Calculated properties

r2SCAN+U predicts that CeCr3(BO3)4 [R32] has a calculated band gap of 1.6 eV.
r2SCAN shifted to the HSE06 gap predicts that Na5GaGe2 [P2_1/m] has a calculated onset above band gap of 0.63 eV, an onset of direct absorption at 10 per μm of 1.30 eV, a direct absorption at 589 nm of 57 per μm and an efficiency of an ideal solar cell 0.5 μm thick by direct absorption of 6.2 %.
r2SCAN+rVV10 gives Mn3PS8 [R-3m] an electron mass (in the ab plane) of 0.62 m_e and an electron mass (along c) of 33 m_e.
r2SCAN+rVV10 gives CaPu2I6 [C2/m] a volume of 41 Å³ per atom.
r2SCAN+rVV10 gives Tl2SrHgBr6 [R3] a band centre from the valence band top (filled shells, Br 4p) of -1.32 eV.
r2SCAN meta-GGA predicts that Sr2CaSi2 [Immm] has an absorption of a small sphere in water (400 to 700 nm) of 14 μm²/μm³ and an absorption of a small sphere in water (700 to 1350 nm) of 3.3 μm²/μm³.
r2SCAN meta-GGA predicts that Ni2SnS3 [P-3m1] has a resistivity times mean free path along worst axis of 50.3 ×10⁻¹⁶ Ω m².
r2SCAN meta-GGA gives Ba5PN5 [C2/m] a field gradient Vzz (P) of 0.71 ×10²¹ V/m² and a field gradient's asymmetry (P) of 0.14.
r2SCAN meta-GGA predicts that Pd4Ag3Zn [I4/mmm] has a formation energy of -0.2 eV per atom.
r2SCAN meta-GGA predicts that Na3OsO4 [P2/c] has a volume of 12 Å³ per atom.
r2SCAN+U gives RbPuBr3 [Pnma] a site moments (Pu) of 5.58 μB.
r2SCAN meta-GGA gives HfSn [P2_13] a nearest neighbours (Hf–Sn) of 2.93 Å.
r2SCAN+rVV10 predicts that Hg3H2As2O8 [C2/c] has an electrons per atom (filled shells, Hg 5d) of 9.9, a band centre from the valence band top (filled shells, Hg 5d) of -5.05 eV, an electrons per atom (filled shells, H 1s) of 0.4, a band centre from the valence band top (filled shells, H 1s) of -7.60 eV, an electrons per atom (filled shells, As 4s) of 0.5 and a band centre from the valence band top (filled shells, As 4s) of -9.38 eV.
r2SCAN meta-GGA predicts that CaPdF6 [P-31c] has a bulk modulus of 26 GPa.
r2SCAN+rVV10 gives BaAuSb2 [Cmcm] a colour CIELAB (L*) of 71, a colour CIELAB (a*) of 1, a colour CIELAB (b*) of 1 and a colour CIELAB (C*) of 1.
r2SCAN meta-GGA predicts that Rb2KBiF6 [Fm-3m] has a nearest neighbours (Bi–F) of 2.25 Å, a nearest neighbours (K–F) of 2.50 Å and a nearest neighbours (Rb–F) of 3.36 Å.